First-principles data

Within r²SCAN, titanium ruthenium silicide (TiRuSi) [No. 62] (uniaxially strained by +2% along [010], zero transverse strain) is found to have a mean distance to the nearest neighbour of 2.505 Å, a shortest distance from Ru to its first shell of neighbours of 2.400 Å and a longest distance from Ru to its first shell of neighbours of 2.429 Å. MoAsP [Pca21] (+2% biaxial strain in the (001) plane, other dimensions held) was studied in r²SCAN, where its mean distance to the nearest neighbour equals 2.368 Å, its shortest distance from P to its first shell of neighbours equals 2.207 Å and its longest distance from P to its first shell of neighbours equals 2.535 Å. Within r²SCAN, hafnium cobalt selenide (Hf6CoSe2) [No. 189] (uniaxially strained by +2.4% along [1-100], zero transverse strain) is found to have a mean distance to the nearest neighbour of 2.711 Å, a shortest distance from Co to its first shell of neighbours of 2.523 Å and a longest distance from Co to its first shell of neighbours of 2.538 Å. wurtzite ZnS ([1-100]–[11-20] shear strain: +1.2%) was studied in HSE, where its mean distance to the nearest neighbour equals 2.347 Å, its shortest distance from Zn to its first shell of neighbours equals 2.347 Å and its longest distance from Zn to its first shell of neighbours equals 2.354 Å. Within GGA-PBEsol, the Mn-Fe-Pt-Ni compound MnFe3PtNi3 [No. 8] ([010]–[001] shear strain: +1.2%) (remark: not the ground state) is found to have a mean distance to the nearest neighbour of 2.478 Å, a shortest distance from Fe to its first shell of neighbours of 2.429 Å and a longest distance from Fe to its first shell of neighbours of 2.622 Å. NaLiZnO2 [P3m1] (-3.6% uniaxial strain along [0001], other dimensions held) was studied in HSE, where its mean distance to the nearest neighbour equals 2.032 Å, its shortest distance from O to its first shell of neighbours equals 1.917 Å and its longest distance from O to its first shell of neighbours equals 2.004 Å. Within r²SCAN, Zr3InN [Pm-3m] (-3% uniaxial strain along [001], other dimensions held) is found to have a mean distance to the nearest neighbour of 2.405 Å, a shortest distance from N to its first shell of neighbours of 2.187 Å and a longest distance from N to its first shell of neighbours of 2.255 Å. Within r²SCAN, ordered LaAs0.8Sb0.2 [No. 139] (+1.5% (001) biaxial strain, out-of-plane dimension fixed) is found to have a mean distance to the nearest neighbour of 3.093 Å, a shortest distance from La to its first shell of neighbours of 3.052 Å and a longest distance from La to its first shell of neighbours of 3.252 Å.